Simulation summary

## isolated Al atom on substrate-free 1T-HfS2 single layer with a cross-layer S vacancy pair on nearest-neighbour top and bottom sites
RPBE on r2SCAN+rVV10 geometries results
remark: the same calculation in r2SCAN+rVV10 missed its lab check
E_b at the lowest-energy site, relative to the free atom (positive = bound): 2.32 eV
E_TS − E_free atom for penetration through the sheet: -1.26 eV
energy at the global minimum site vs. adatom on the pristine sheet: -0.27 eV
relative energy of the pass-through transition state (zero: adatom on pristine sheet): 0.78 eV